DFT results

Ca8Rh in Fm-3m
functional: DFT-PBEsol
lowest zone-center optical phonon frequency (negative if imaginary): 62.59 cm-1